DFT results

[PBEsol] Ag2In3 (100) surface in C2/m, 4.5 Å thin film (remark: doubtful): density of states N(E) averaged over approximately EF ± 0.2 eV = 0.468 states/eV per atom
[r2SCAN+SOC] Cl6RbW (11-20) surface in R-3m, 4.7 Å thin film: density of states N(E) averaged over approximately EF ± 0.2 eV = 1.246 states/eV per atom
[rev-vdW-DF2] NiPtS4 in P2/m: density of states N(E) averaged over approximately EF ± 0.2 eV = 0.378 states/eV per atom
[LDA (VWN)] In3TiZr4 (100) surface in I4/mmm, 10.8 Å thin film: density of states N(E) averaged over approximately EF ± 0.2 eV = 1.074 states/eV per atom
[LDA] CuMg4Ni (101) surface in P4/mcc, 8.0 Å thin film: density of states N(E) averaged over approximately EF ± 0.2 eV = 0.435 states/eV per atom
[r2SCAN] Fe2Mg (10-10) surface in P63/mmc, 8.3 Å thin film: density of states N(E) averaged over approximately EF ± 0.2 eV = 0.666 states/eV per atom, electron spin polarization in an energy window around EF = -55.88 %, highest spin moment of any atom = 2.998 μB
[r2SCAN+SOC] Pt2RhTi3 (110) surface in P4/mmm, 8.0 Å thin film: density of states N(E) averaged over approximately EF ± 0.2 eV = 1.116 states/eV per atom
[HSE06] PtSbSe (11-20) surface in P3m1, 3.9 Å thin film (remark: doubtful): density of states N(E) averaged over approximately EF ± 0.2 eV = 0.667 states/eV per atom